Simulation summary

At the PBEsol level, MoSi3C4 in Fmm2 (Amm2 order) (remark: doubtful: it relaxed to a cell whose proportions differ from the given one's by over 8%) shows a volume of 11 Å³/atom.
According to r²SCAN+rVV10, Ti8Fe6IrPt in I4/mmm (-3% biaxial strain in the (110) plane) has a density of states within about 0.4 eV of the Fermi level of 0.787 states/eV per atom.